[r2SCAN] scandium vanadium carbide (Sc₆V₂₄C₂₅) [P1, No. 1], hydrogen interstitial: binding energy of a single interstitial H atom = 0.43 eV, relaxation volume of one H interstitial = 1.0 Å³, change in the cell's net magnetic moment due to a single hydrogen interstitial = 0.00 Bohr magnetons
[r2SCAN] rubidium thallium tin oxide (Rb₃TlSn₄O₆) [R3, No. 146]: volume = 23.1 A^3/atom
[PBEsol] (001) intermetallic Ta₂NiOs₂Rh surface [Pmma, No. 51], spin polarisation off: specific surface energy = 2.89 J/m2
[HSE06] Rb3BiS3 [P213]: theoretical VBM–CBM gap = 3.42 eV